Calculated properties

RbMg$_{4}$Sb$_{3}$ (P4/mmm) | DFT-PBEsol | bulk modulus K: 23 GPa
LaScOSe$_{2}$ (P4/nmm) | vdW-DF2 | calculated electronic band gap: 0.40 eV
fcc argon, at p = 2 GPa | rVV10 | CBM effective mass: 0.48 mₑ; vs measured: Ar (solid, Fm-3m) at ambient pressure: electron mass 0.5 m_e (from Wannier series of Xe impurity, impurity exciton spectra)
HfNb$_{4}$C$_{5}$ (R$\bar{3}$m) | DFT (LDA) | calculated electronic band gap: 0.00 eV
V$_{6}$NiP (Pm$\bar{3}$) | DFT-PBEsol | density of states within about 0.4 eV of the Fermi energy: 1.287 states/eV per atom | spin polarization near the Fermi level: -0.06 % | maximum local spin moment: 0.156 Bohr magnetons
WSiSe (P4/nmm) | mBEEF | density of states within about 0.2 eV of the Fermi energy: 0.378 states/eV per atom
SiCP2 (P2/m) | DFT-HSE06 | calculated electronic band gap: 0.00 eV
krypton (Kr) (Fm$\bar{3}$m) | DFT (LDA) | photon energy at which the absorption coefficient reaches 10 μm⁻¹: 7.420 eV | reflectivity R(λ = 589 nm): 3.023 % | index of refraction at 589 nm: 1.421 | absorption index k at 589 nm: 0.000 | index of refraction at 193 nm: 1.595 | absorption index k at 193 nm: 0.000; vs measured: Kr (solid, Fm-3m): refractive index 1.367 (at 589 nm, 67 K)
CoSnBiSb (Pm) | mBEEF | net magnetization: 0.46 Bohr magnetons per atom
Ni$_{9}$AuSn$_{2}$ (P4/mmm) | DFT-PBEsol | density: 10.82 g/cm3 | mean distance to the closest neighbouring atom: 2.583 Å | unit cell dimension a: 3.667 Å | lattice parameter c: 10.99 Å | mean Ni-site bond distance (CN = 12): 2.592 Å
B2PAs (I-42d), +1.6% uniaxial strain along [001] | GFN1-xTB (tight binding) | volume: 12.6 Å^3/atom
HfCrRuAl (F$\bar{4}$3m), up-up-down-down spin configuration | WC | maximum local spin moment: 2.434 Bohr magnetons | ΔE relative to the FM-initialised state: 166.2 meV per Cr atom